Formula; Symmetry; Case; Method; Remark; Result; experiment
rock-salt HfN; Fm-3m; (001) surface, 4.5 Å film; DFT-PBE; -; surface energy 1.49 J/m²; -
In4Sb3P; P-43m; -; DFT (LDA); -; formation energy -0.09 eV per atom; -
KSrCO3F; Amm2; biaxially strained by +2% in the (11-20) plane; DFT-PBE; -; "lattice constant a 4.862 Å; lattice constant b 5.244 Å; lattice constant c 9.411 Å"; -
TiMoN2; P-3m1; -; DFT-PBE; -; formation energy -0.99 eV per atom; -
hcp Sc; P63/mmc; (10-10) surface, 17.2 Å film; SevenNet-l3i5 (machine-learned potential); -; surface energy 1.22 J/m²; -
HfZr2TiO8; Pm; neutral zirconium vacancy (site 1 of 2), pure-element reservoirs, 24-atom supercell; DFT-r2SCAN; doubtful: it includes the strain energy of another functional's geometry; formation energy 15.09 eV; -
Ru4Pb3Si; R3; neutral silicon vacancy, supercell size: 32 atoms; DFT-PBEsol; -; "mean outward shift of the defect site's first shell of neighbours 0.039 Å; largest shift of a host atom 0.311 Å"; -
SnPtSSe3; P3m1; P substituting for Se (site 1 of 3), 1 in 12; PET-MAD-S 1.6 (machine-learned potential); doubtful: it includes the strain energy of another functional's geometry; substitution energy 0.89 eV; -
K2PbSiTe4; C2/m; -; DFT-r2SCAN; -; density of states within about 0.4 eV of the Fermi level 0.449 states/eV per atom; -
beta-GaS; P63/mmc; 2D sheet, 4 layers thick; HSE06@PBE; -; electron affinity 3.68 eV; -
CaSeO3; Pnma; (110) surface, 7.8 Å film; HSE06@PBE; -; calculated band gap 5.57 eV; -
MgPbS2; Pmmn; (010) surface, 14.2 Å film; PET-OMAD-S (machine-learned potential); -; surface energy 0.22 J/m²; -
GeSi2O6; C2; gallium on the germanium site, sublattice concentration 1/4; DFT-PBEsol; -; "lattice constant a 8.762 Å; lattice constant b 4.927 Å; lattice constant c 5.516 Å; mean distance from the doped site to its 4 nearest neighbours 1.819 Å; change in volume per atom 1.428 %"; -
BaPbZrSnO6; F-43m; -; DFT-PBE; doubtful; hole mass (harmonic mean over directions) 1.450 m_e; -
Ti2Nb2C3N; I4/mmm; -; DFT-PBE; -; density of states within about 0.4 eV of the Fermi level 0.324 states/eV per atom; -
Na5CuSb2; R-3m; -; PBE+D3(BJ); -; volume 25.2 Å³ per atom; -
zinc-blende ZnSe; F-43m; (110) surface, 9.8 Å film; revPBE; doubtful: it includes the strain energy of another functional's geometry; surface energy 0.19 J/m²; surface energy = 0.6 J/m² ((110) face, fracture energy, fracture experiments)
Y2HfGeO7(010); Cm; 13.9 Å thick film; MACE-MPA-0 (machine-learned potential); -; surface energy 1.20 J/m²; -
VSn2S2Se4; C2/m; -; PBE+D3(BJ); -; calculated band gap 0.00 eV; -
MgZn3Cd2O6; Cm; -; DFT-r2SCAN; doubtful: it includes the strain energy of another functional's geometry; formation energy -1.69 eV per atom; -
4H-NbSe2; P-6m2; 2D sheet, 5 layers thick; MS2; -; density of states within about 0.2 eV of the Fermi level 0.838 states/eV per atom; -
Ga2Se2S; P1; -; HSE06@PBE; -; calculated band gap 1.93 eV; -
ordered Zr0.5Hf0.5N(110); P4/mmm; 6.8 Å thick film; DFT-PBEsol; -; "mean distance to the nearest neighbour 2.201 Å; distance between the film's outermost nuclei 4.751 Å; shortest distance between two atoms 2.122 Å"; -
TiSnS4; P-3m1; nitrogen on the sulfur site (next to 3 Ti), -0.8% (0001) epitaxial strain, dopant fraction 1/16; PBE+D3(BJ); doubtful; "net spin moment of the cell 0.287 μB; largest spin moment on one atom 0.081 μB"; -